compound	case	method	remark	quadrupole coupling C_Q of ¹⁷O [MHz]
amorphous InGaZnO4 of low density (5.24 g/cm³)	O atom (bonded to 2 In and 1 Zn; to 2 In and 2 Zn without the defect; 3.76 Å from the defect) at interstitial H (charge -1; as a hydroxyl; nearest metals Zn at 2.4 Å, Zn at 2.4 Å, Ga at 2.7 Å, In at 3.0 Å and Zn at 3.4 Å)	HSE06 on r2SCAN geometries	such values missed their lab check; a learned potential made the glass; metals trap two of the electrons, and in HSE06 such forms are almost never as stable as charge +1; includes a lasting rearrangement of the glass	5.58